Q: What does SCAN give for rhombohedral LaFeO3 [R-3c] (no spin)?
A: The electronic DOS in a window of about ±0.2 eV centered on the Fermi energy is 1.180 states/eV per atom and the energy difference E − E(FM start) is 723.2 meV per Fe atom.

As measured, MoSi2 (I4/mmm) at ambient pressure has a density of 6.2 g/cm³ (pore-free). As measured, MoSi2 (tetragonal, I4/mmm) at ambient pressure has a = 3.203, c = 7.877 Å.
Task: estimate the DFT-PBEsol result for C11b molybdenum disilicide (pressure: 8 GPa).
Answer: a-axis lattice constant 3.150 Å, unit-cell parameter c 7.743 Å, density 6.574 g/cc, average nearest-neighbour interatomic distance 2.565 Å, shortest Mo nearest-neighbour distance 2.570 Å and longest Mo–neighbour distance in the first coordination sphere 2.590 Å

Q: What does GW (G0W0 from PBE) give for Al4Se3S [P3m1] (+1.6% biaxial strain in the (0001) plane, other dimensions held)?
A: The computed E_g^dir is 3.017 eV.

Q: What does DFT-PBE give for CrTaC₂ [P4/mmm, no. 123]?
A: The volume per atom is 10 Å³/atom.